DFT results

MgO (Fm-3m), B on Mg's site, charge 0, spin 1/2, about C3v symmetry, nucleus: O with 1 B at 1.53 Å and 5 Mg at 2.09 to 2.38 Å, 1.53 Å from the atom with the most spin, mean of 3 alike | PBEsol on HSE06 geometries | ¹⁷O isotropic hyperfine coupling constant: -71.4 MHz | ¹⁷O anisotropic HFCC A_aniso (A∥ = A_iso + 2A_aniso): -4.67 MHz | electric quadrupole interaction constant eQV_zz/h of O-17: -4.25 MHz | Voronoi spin population of the atom: 0.039 electrons
am-Ru₅₀Ta₅₀, non-spin-polarized | r2SCAN (remark: a learned potential made the glass) | average net Bader charge of Ru: -1.00 e | average net Bader charge of Ta: 1.00 e
the reaction MoF5* + BH2* → MoF4* + BH2F* on Mo(110) | harmonic transition-state theory on rev-vdW-DF2 (remark: this method missed its lab check on barriers; the saddle is only one stage's, and another may be higher; DFT didn't follow the whole path) | log10 of the site-normalized forward rate constant in s⁻¹ at unit coverages, 200 °C: 4.1 | log10 of the site-normalized forward rate constant in s⁻¹ at unit coverages, 300 °C: 5.6 | log10 of the site-normalized forward rate constant in s⁻¹ at unit coverages, 400 °C: 6.7 | log10 of the reverse rate constant in s⁻¹ at 300 °C, per site at unit coverages: 3.1
tetragonal P42/nmc Hf₀.₅Zr₀.₅O₂, lattice-matched to the polar phase's (111) plane under -2% biaxial strain, own minimum-energy orientation, cation disorder from a single Hf₁₆Zr₁₆O₆₄ SQS | LDA (remark: the same calculation in r2SCAN+rVV10 missed its lab check; the tetragonal cell is distorted, and is tetragonal only on average) | mean static k value at fixed strain: 23.2 | static ε^S33 in the film frame, fourfold axis at ~55° to the film normal: 20.4 | lowest principal static dielectric constant at constant strain: 17.1 | ε2^S (static, ε1^S ≤ ε2^S ≤ ε3^S, principal values): 23.3 | highest principal static relative permittivity at constant strain: 29.1
extra hydrogen atom in an interstitial position near the boundary between HfO₂/SiO₂ and the (001) face of Si₀.₅Ge₀.₅ strained to match silicon, 6.7 Å into the Si0.5Ge0.5 from interface 1, the upper (001) face of Si0.5Ge0.5 against SiO2, bonded to 1 Ge + 1 Si at charge +1, bonded to 1 Si at charge -1 | HSE06 (remark: one site in one model; shallow levels aren't counted; includes a wider rearrangement of the stack; its depth differs with its charge) | stable charge state at the VBM of Si₀.₅Ge₀.₅: 1 e | stable charge state at the CBM of Si₀.₅Ge₀.₅: -1 e
fluorine-functionalized amorphous SiO₂ at a coverage of 4.1 F/nm², reaction aniline → NHPh* + H* (by N-H scission, opening one of the surface's Si-O bonds), lateral cell area 1.45 nm², under 10 Pa of gas | transition-state theory on optB88-vdW//r²SCAN+rVV10 (remark: r2SCAN+rVV10 missed its lab check on sticking probabilities; one patch of a glass that a learned potential made; the slab has a lower form; with estimated vibrations) | log10 of the first-order rate constant for reaction of the adsorbed species, in s⁻¹, at 250 °C: -0.6
dissociative electron attachment to gas-phase Ga(O₂CH) giving Ga⁻ + O₂CH | CCSD(T)//ωB97X-D3(BJ) (remark: not checked against measurements; an atom's spin-orbit lowering may be too small) | Eth (thermochemical, 0 K): 4.64 eV
bare C54-phase TiSi₂(001), surface Si atom (bonded to Si and 3 Ti, and to C of the adsorbate; 0.1 Å above the adsorbate-free surface's top heavy atom) beside intact adsorbed W(CO)6, adsorbed at an areal density of 0.64/nm² | PBEsol ΔSCF on r²SCAN+rVV10 geometries (remark: its lab check passed, but had no case like this; the thin slab distorts; the surface is metastable, as it has a lower form; at best metastable, as a reacted form is lower) | Si 2p3/2 binding energy (referenced to the Fermi level, calibrated to one measured line): 99.50 eV | Si 2p3/2 core-level shift with respect to the substrate line: 0.34 eV
nickel monoaluminide (NiAl) (Pm3̄m), (301) face, unreconstructed vicinal with (100) terraces ending in Al, minimum-energy edge termination in PBEsol with chemical potentials halfway between their limits, least coordinated site 8-coordinate Al, 0.5 Al missing per repeat compared with bulk and terraces | PBEsol (remark: not checked against measurements) | γ_surf (chemical potentials midway between the pure elements' limits): 2.09 J/m2
amorphous Ga-Zn oxide (Ga:Zn = 1:2), O atom (of a hydroxyl; neighbours Ga at 1.92 Å (which has 4 O), Zn at 1.98 Å (4 O); H at 0.969 Å; 0.97 Å from the defect) at interstitial H (charge -1; as a hydroxyl; nearest metals Ga at 2.3 Å, Zn at 2.4 Å, Ga at 2.7 Å, Ga at 2.8 Å and Zn at 2.9 Å) | HSE06 on r²SCAN geometries (remark: such values missed their lab check; a learned potential made the glass; metals trap two of the electrons, and in HSE06 such forms are almost never as stable as charge +1) | NQCC C_Q for ¹⁷O: -6.41 MHz | ηQ: 0.64
FeSi-type RuSi (P213), interstitial Ta | r²SCAN with HSE06 band edges (remark: an unsure finite-size correction; a lower state may be missing; spin-orbit coupling matters here, and is left out; less sure for a partly filled d or f shell; the guest may have taken a host atom's site; this method missed its lab check) | transition level ε(+/0) measured from the VBM: 0.66 eV | transition level ε(+/0) measured down from the CBM: 0.08 eV
gaseous Co(SiH3), name: (silyl)cobalt | ωB97M-V without VV10//ωB97X-D3(BJ) | μ_tot: 3.33 D
an isolated pair of neutral Mn and Sr atoms, lowest electronic state found | scalar-relativistic r²SCAN | energy difference ΔE between the second-lowest and lowest electronic configurations found at a separation of 2.4 Å: 0.12 eV | energy difference ΔE between the second-lowest and lowest electronic configurations found at a separation of 2.6 Å: 0.27 eV | energy difference ΔE between the second-lowest and lowest electronic configurations found at a separation of 2.8 Å: 0.38 eV | energy difference ΔE between the second-lowest and lowest electronic configurations found at a separation of 3 Å: 0.26 eV
clean (100)-oriented tungsten surface, one impact of a neutral 25 eV He atom, incident along the normal, on a line that passes 1.29 Å from W at the top and 1.64 Å from W at the top, slab at 0 K, at the moment of the greatest force on the projectile | PBEsol on r²SCAN geometries (remark: not checked against measurements; one trajectory, not a mean) | potential energy referenced to the undisturbed surface and a distant projectile: 17.58 eV
a single Sb adatom on Ta(110), unreacted with the surface | RPBE (remark: the same calculation in r2SCAN+rVV10 missed its lab check) | energy gain on adsorption of an isolated atom, E(slab) + E(free atom) − E(adatom/slab): 4.00 eV
hafnia (HfO₂) (Pca2₁), Cu interstitial (Cuᵢ), at the global minimum of its migration energy profile | HSE06 (remark: the supercell may bias an open shell's anisotropy; not checked against measurements) | lowest principal elastic dipole moment at charge +2 and EF = Ev (positive sign: defect expands the lattice): 11.1 eV | intermediate principal value of the force dipole tensor (elastic dipole, positive for dilation of the crystal) in the +2 charge state, EF at the valence band top: 11.8 eV | largest elastic dipole eigenvalue at charge +2, Fermi energy at the valence-band maximum (positive if the lattice expands): 24.5 eV